[r²SCAN] AlNiCu4 [P4/mmm]: ρ0 × λ (∥ c) = 8.236 10⁻¹⁶ Ω m²
[DD-r2SCANH] Ga4AlBN6 [R3]: calculated bandgap energy = 4.7 eV